| compound | theory | remark | insulator density [g/cm³] | insulator's optical permittivity |
|---|---|---|---|---|
| amorphous SnSrO3 on GaN | r²SCAN | a learned potential made the glass | 5.142 | 3.417 |
| CaSnO3 in contact with 4H-SiC | r²SCAN | a learned potential made the glass | 4.657 | 3.509 |
| amorphous SiO2 on Ga2AsSb | r²SCAN | a learned potential made the glass; this method failed its lab check | 2.308 | 2.179 |
| Hf0.9Y0.1O1.95 in contact with 1L WS2 | r²SCAN | a learned potential made the glass; this method failed its lab check | 8.477 | 4.051 |
| Y0.7Zr0.3O1.65 in contact with GaN | r²SCAN | a learned potential made the glass | 5.085 | 3.978 |
| B0.7In0.3O1.5 in contact with GaN | r²SCAN | a learned potential made the glass | 3.433 | 2.627 |
| Ta0.7La0.3O2.2 in contact with GaN | r²SCAN | a learned potential made the glass | 7.265 | 4.108 |
| amorphous Be0.7Si0.3O1.3 on GaN | r²SCAN | a learned potential made the glass | 2.296 | 2.392 |
| Tb0.8Mg0.2O1.4 in contact with GaN | r²SCAN | a learned potential made the glass | 7.201 | 3.712 |
| amorphous Zr0.9Al0.1O1.95 on Si | r²SCAN | a learned potential made the glass; this method failed its lab check | 5.057 | 4.309 |
| amorphous Zr0.6La0.4O1.1N0.47 on GaN | r²SCAN | a learned potential made the glass | 5.594 | 5.084 |
| Mg0.7Y0.3O0.84N0.21 in contact with 4H-SiC | r²SCAN | a learned potential made the glass | 3.707 | 3.744 |
| Zn0.9Zr0.1O1.1 in contact with 4H-SiC | r²SCAN | a learned potential made the glass | 5.505 | 4.251 |
| SiO0.8N0.8 in contact with Si3Ge | r²SCAN | a learned potential made the glass; this method failed its lab check | 2.489 | 2.884 |
| Al0.6B0.4O1.5 in contact with SiGe | r²SCAN | a learned potential made the glass; this method failed its lab check | 2.361 | 2.344 |
| Zr0.8Dy0.2O1.9 in contact with InGaAs2 | r²SCAN | a learned potential made the glass; this method failed its lab check | 6.002 | 4.476 |
| Ti0.6Zr0.4O2 in contact with GaN | r²SCAN | a learned potential made the glass | 4.085 | 4.584 |
| Mg0.8Ti0.2O0.87N0.22 in contact with GaN | r²SCAN | a learned potential made the glass | 3.144 | 3.673 |
| La0.6Lu0.4O1.5 in contact with 1L MoS2 | r²SCAN | a learned potential made the glass; this method failed its lab check | 7.266 | 4.047 |
| Sm0.6Y0.4O1.5 in contact with GaN | r²SCAN | a learned potential made the glass | 6.279 | 3.948 |
| Zr0.8Y0.2O1.63N0.18 in contact with GaN | r²SCAN | a learned potential made the glass | 5.250 | 4.715 |
| amorphous SiZrO4 on Si | r²SCAN | a learned potential made the glass; this method failed its lab check | 3.390 | 2.972 |
| amorphous La0.7Sr0.3O1.35 on 4H-SiC | r²SCAN | a learned potential made the glass | 5.255 | 3.734 |
| P0.7Hf0.3O2.35 in contact with GaN | r²SCAN | a learned potential made the glass | 3.306 | 2.277 |
| Hf0.6Si0.4O2 in contact with Si | r²SCAN | a learned potential made the glass; this method failed its lab check | 5.675 | 3.046 |
| B0.6Lu0.4O1.5 in contact with GaN | r²SCAN | a learned potential made the glass | 5.345 | 2.793 |
| La0.8Zn0.2O1.4 in contact with GaN | r²SCAN | a learned potential made the glass | 5.989 | 4.160 |
| B0.7La0.3O1.5 in contact with 4H-SiC | r²SCAN | a learned potential made the glass | 3.626 | 2.807 |
| Hf0.5Sr0.5O1.29N0.14 in contact with GaN | r²SCAN | a learned potential made the glass | 6.422 | 3.616 |
| Si0.9Ti0.1O1.22N0.52 in contact with 4H-SiC | r²SCAN | a learned potential made the glass | 2.406 | 2.715 |
| Hf0.9B0.1O1.95 in contact with GaN | r²SCAN | a learned potential made the glass | 8.177 | 3.828 |
| Ti0.6Y0.4O1.8 in contact with GaN | r²SCAN | a learned potential made the glass | 4.267 | 4.415 |